Formula, Space group, System, Theory, Remark, Result
SrCuO2, No. 63, "substitutional W impurity at the Cu site (W(Cu)), 25% W", DFT-PBEsol, -, density of states within about 0.4 eV of the Fermi energy 0.200 states/eV per atom
W2SSeTe2, No. 156, "neutral Se antisite on the S site (Se(S)), 24-atom cell", r²SCAN+rVV10, -, mean radial displacement of the defect's first coordination shell (positive outward) 0.034 Å; largest displacement magnitude among host-lattice atoms 0.034 Å
hexagonal Pd2Ge, P-62m, "Al substituting for Pd (4-fold site), 8.33% Al", MS-PBEl, -, density of states within about 0.4 eV of the Fermi energy 0.281 states/eV per atom
ZrOTe, No. 129, "substitutional Se impurity at the Te site (Se(Te)), 1 in 8", r²SCAN+D3(BJ), -, lattice parameter a 3.627 Å; unit-cell edge length c 8.920 Å; average nearest-neighbor distance at the 12-coordinate dopant site 3.239 Å; volume change per atom -1.347 %
Ti2Sn, No. 194, "substitutional Cu impurity at the Sn site (Cu(Sn)), 1 in 12", PET-OMat-S (machine-learned potential), -, substitution energy 1.0 eV
Au4Bi4O4SeS3, No. 44, -, SevenNet-l3i5 (machine-learned potential), -, average volume per atom 19 A^3/atom
ScNiLiAl, No. 44, -, DFT-r2SCAN, -, bulk modulus B 94 GPa
MnAu3, I4/mmm, "(100) surface, 8.0 Å film", DFT (LDA), -, computed E_g 0.0 eV
LaPd9In2, No. 123, "substitutional Cd impurity at the In site (Cd(In)), 1 in 4", DFT-r2SCAN, -, density of states within about 0.4 eV of the Fermi energy 0.648 states/eV per atom
In4Ga4Se7Te, No. 1, "substitutional Zn impurity at the In site (Zn(In)) (site 1 of 4), 1 in 8", rVV10, -, substitution energy 0.3 eV
Cd2Sn2As3P, No. 42, -, SevenNet-0 (machine-learned potential), -, "Voigt–Reuss–Hill shear modulus 14.28 GPa; VRH Young's modulus 38.89 GPa; largest normal-mode wavenumber at the simulation cell's Brillouin-zone center 284.1 cm⁻¹; energy of mixing ΔE_mix (reference states: CdSnAs2 and CdSnP2, both in space group P-4m2) -2.728 meV atom⁻¹; isotropic Poisson ratio (VRH) 0.362; polycrystalline longitudinal elastic wave velocity v_l 3.549 km/s"
InNiGe, F-43m, "(110) surface, 10.4 Å film", DFT-r2SCAN, -, computed E_g 0.0 eV
Mn2TiSe4, No. 8, -, PET-OMat-S (machine-learned potential), -, bulk modulus B 36 GPa
ZrPd2Al5, No. 139, -, EAM (force field), doubtful: it relaxed to a cell whose proportions differ from the given one's by over 8%; without LO-TO splitting, maximum zone-center phonon frequency (no LO-TO splitting) 282 cm⁻¹
FeAlGe, P4/nmm, "(001) surface, 21.9 Å film", HISS, -, computed E_g 0.0 eV
Cu2Al2SSe3, No. 5, "substitutional As impurity at the Se site (As(Se)) (site 2 of 2), 1 in 18", DFT-HSE06, -, computed largest gap near E_F 2.125 eV; computed HOMO-LUMO energy gap ΔE_HL 0.000 eV